Calculated properties

According to GGA-PBEsol, the Ni1 Se4 Y5(1 0 0) surface (#87) (d_slab = 8.9 Å) has a γ_surf of 1.1 J/m2.